compound; space group; system; measured; theory; theoretical energy band gap [eV]
ordered Ga0.75Al0.25As; Pm; +4.5% [001]/[100] shear strain; Ga0.75Al0.25As (alloy, F-43m): band gap = 1.81 eV (film, 300 K, direct, reflectivity); GW (G₀W₀@PBEsol); 0.85